We ran r2SCAN on Zn substituting for Ag (next to 4 Ag and 8 Au) in Au2Ag3 (I4/mmm) (1 in 15) and found that its lattice constant a is 2.899 angstrom, its length of lattice vector c is 20.48 angstrom, its avg. dopant–NN distance (12 neighbors) is 2.865 angstrom and its relative variation of the volume per atom is -0.673 %.

We ran r2SCAN on As substituting for Se in Ca2SeTe (P4/mmm) (25% As) and found that its lattice constant a is 4.374 angstrom, its length of lattice vector c is 6.186 angstrom, its avg. dopant–NN distance (6 neighbors) is 3.112 angstrom and its relative variation of the volume per atom is 0.529 %.

We ran r2SCAN on arsenic-site germanium (Ge_As) in As2 Ga4 P1 Sb1 (P-42m) (1 in 8) and found that its lattice constant a is 5.737 angstrom, its length of lattice vector c is 5.719 angstrom, its avg. dopant–NN distance (4 neighbors) is 2.435 angstrom and its relative variation of the volume per atom is -0.028 %.

When zinc-site magnesium (Mg_Zn) (site 3 of 3) in Y1 Zn12 (C2/m) (1 in 24) is calculated with r2SCAN, the lattice constant a is 10.15 angstrom, the unit-cell edge length b is 8.843 angstrom, the length of lattice vector c is 5.148 angstrom, the avg. dopant–NN distance (10 neighbors) is 2.740 angstrom and the relative variation of the volume per atom is 1.630 %.

When Mn substituting for Cu in Cu2ZnSnS4 (I-42m) (12.5% Mn) is calculated with r2SCAN, the lattice constant a is 5.450 angstrom, the length of lattice vector c is 10.90 angstrom, the avg. dopant–NN distance (4 neighbors) is 2.397 angstrom and the relative variation of the volume per atom is 2.205 %.

When In substituting for Au (next to 8 Au and 4 Cu) in Au4Cu (I4/mmm) (1 in 20) is calculated with r2SCAN, the lattice constant a is 2.896 angstrom, the length of lattice vector c is 19.66 angstrom, the avg. dopant–NN distance (12 neighbors) is 2.858 angstrom and the relative variation of the volume per atom is 0.909 %.

We ran r2SCAN on Cu2 Ir3 (R-3m) and found that its lattice constant a is 2.687 angstrom, its length of lattice vector c is 32.00 angstrom, its ρ_calc is 17.52 g/cm³, its mean NN distance is 2.627 angstrom and its shortest interatomic contact is 2.621 angstrom.

We ran PBEsol on Ag1 Cr1 Se3 Sn1 (Cmcm) and found that its lattice constant a is 3.720 angstrom, its unit-cell edge length b is 14.43 angstrom, its length of lattice vector c is 10.13 angstrom, its ρ_calc is 6.299 g/cm³, its mean NN distance is 2.552 angstrom and its shortest interatomic contact is 2.500 angstrom.

When Co1 Fe1 Mn1 V1 (F-43m) is calculated with r2SCAN (remark: doubtful), the lattice constant a is 5.823 angstrom.

We ran r2SCAN on titanium-site aluminum (Al_Ti) in Ba1 N2 Ti1 (P4/nmm) (1 in 8) and found that its lattice constant a is 3.964 angstrom, its length of lattice vector c is 8.069 angstrom, its avg. dopant–NN distance is 1.893 angstrom and its relative variation of the volume per atom is -0.698 %.

When potassium-site magnesium (Mg_K) in F5 H4 K1 (C2/c) (1 in 4) is calculated with r2SCAN, the lattice constant a is 8.547 angstrom, the unit-cell edge length b is 12.75 angstrom, the length of lattice vector c is 6.055 angstrom, the avg. dopant–NN distance (8 neighbors) is 2.216 angstrom and the relative variation of the volume per atom is -5.976 %.

We ran r2SCAN on silicon-site cadmium (Cd_Si) in Mn5Si3-type Y5Si3 (8.33% Cd) and found that its lattice constant a is 8.487 angstrom, its length of lattice vector c is 6.434 angstrom, its avg. dopant–NN distance (11 neighbors) is 3.261 angstrom and its relative variation of the volume per atom is 1.399 %.

When As4 Ga5 N1 (Imm2) is calculated with r2SCAN, the lattice constant a is 3.852 angstrom, the unit-cell edge length b is 19.36 angstrom, the length of lattice vector c is 5.375 angstrom, the ρ_calc is 5.487 g/cm³, the mean NN distance is 2.259 angstrom and the shortest interatomic contact is 1.972 angstrom.

We ran rVV10 on zirconium tungstate (P-3m1) and found that its lattice constant a is 5.989 angstrom, its length of lattice vector c is 5.692 angstrom, its ρ_calc is 5.512 g/cm³, its mean NN distance is 1.816 angstrom and its avg. interlayer spacing is 5.692 angstrom. As measured, ZrW2O8 (P213) has a density of 5.072 g/cm³.

When TiV2Ir (P42/mmc) is calculated with r2SCAN, the lattice constant a is 4.810 angstrom and the length of lattice vector c is 4.870 angstrom.

We ran r2SCAN on cobalt-site palladium (Pd_Co) in Ni2In-type MnCoGe (1 in 12) and found that its lattice constant a is 4.087 angstrom, its length of lattice vector c is 5.369 angstrom, its avg. dopant–NN distance (11 neighbors) is 2.681 angstrom and its relative variation of the volume per atom is 1.648 %.

When arsenic-site germanium (Ge_As) in As2 Ba1 Cu6 (P4/mmm) (1 in 8) is calculated with r2SCAN, the lattice constant a is 4.159 angstrom, the length of lattice vector c is 8.809 angstrom, the avg. dopant–NN distance (5 neighbors) is 2.439 angstrom and the relative variation of the volume per atom is 0.135 %.

We ran r2SCAN on Ag1 Bi1 In1 (Immm) and found that its lattice constant a is 4.236 angstrom, its unit-cell edge length b is 5.956 angstrom, its length of lattice vector c is 11.89 angstrom, its ρ_calc is 9.554 g/cm³, its mean NN distance is 2.913 angstrom and its shortest interatomic contact is 2.884 angstrom.

We ran r2SCAN on Ti5Nb5Mo2 (C2/m) and found that its lattice constant a is 9.710 angstrom, its unit-cell edge length b is 4.612 angstrom, its length of lattice vector c is 9.830 angstrom and its lattice parameter β (conventional cell) is 110.7 °.

When platinum-site iron (Fe_Pt) (next to 12 Pt) in Mg1 Pt7 (Fm-3m) (3.57% Fe) is calculated with r2SCAN, the lattice constant a is 7.854 angstrom, the avg. dopant–NN distance (12 neighbors) is 2.741 angstrom and the relative variation of the volume per atom is -0.486 %.

When nickel-site manganese (Mn_Ni) in In1 Ni1 Se3 Zr1 (Cmcm) (1 in 6) is calculated with r2SCAN (remark: doubtful: the cells may differ in a second way, such as a distortion that only some of them made, so their differences needn't come from the stated change), the lattice constant a is 3.788 angstrom, the unit-cell edge length b is 14.44 angstrom, the length of lattice vector c is 10.19 angstrom and the relative variation of the volume per atom is 4.133 %.

When Ag1 Zn2 Zr1 (P4/mmm) is calculated with r2SCAN, the lattice constant a is 3.110 angstrom and the length of lattice vector c is 6.987 angstrom.

We ran r2SCAN on cobalt-site tantalum (Ta_Co) in CsCl-type cobalt aluminide (1 in 16) (remark: doubtful) and found that its lattice constant a is 2.867 angstrom, its avg. dopant–NN distance (8 neighbors) is 2.624 angstrom and its relative variation of the volume per atom is 4.721 %.

When Ge2 Si3 Sn1 (I-4m2) is calculated with HSE06, the lattice constant a is 4.019 angstrom, the length of lattice vector c is 17.16 angstrom, the ρ_calc is 4.170 g/cm³, the mean NN distance is 2.438 angstrom and the d_min (non-H atoms only) is 2.399 angstrom.